Calculated properties

Mg2 Sb3 Sr2 (space group P-1, triclinic) by r²SCAN+rVV10 -> calculated largest energy gap near the Fermi level 0.529 eV, calculated energy gap between occupied and unoccupied states 0.529 eV
Ca1 O8 Te1 Zr2 (space group Cmmm, orthorhombic) by HISS+SOC -> calculated largest energy gap near the Fermi level 5.173 eV, calculated energy gap between occupied and unoccupied states 5.173 eV
Ga5AlN4P2 (space group P3), C substituting for N (next to 1 Al and 3 Ga), 1 in 12 by HSE06 -> calculated largest energy gap near the Fermi level 1.553 eV, calculated energy gap between occupied and unoccupied states 0.000 eV
Al1 In3 O8 Zn2 (space group R-3m, rhombohedral), neutral oxygen interstitial, 28 atoms per supercell by PBEsol -> calculated largest energy gap near the Fermi level 1.145 eV, calculated energy gap between occupied and unoccupied states 1.145 eV
B1 C4 Cu1 N4 (space group P-43m, cubic) by DD-r²SCANH -> calculated largest energy gap near the Fermi level 6.532 eV, calculated energy gap between occupied and unoccupied states 6.532 eV
Ge5 Si7 (space group Pm, monoclinic), arsenic-for-germanium substitution (site 1 of 5), 1 of 10 replaced by SG4 -> calculated largest energy gap near the Fermi level 0.211 eV, calculated energy gap between occupied and unoccupied states 0.000 eV
Ga4 Mg1 O8 Zn1 (space group R3m, rhombohedral) by HSE06 -> calculated largest energy gap near the Fermi level 4.009 eV, calculated energy gap between occupied and unoccupied states 4.009 eV; vs experiment: Zn0.5Mg0.5Ga2O4 (alloy, spinel, Fd-3m): optical gap = 4.75 eV (single crystal, optical absorption)
half-Heusler VRuSb by HSE06 -> calculated largest energy gap near the Fermi level 1.208 eV, calculated energy gap between occupied and unoccupied states 1.208 eV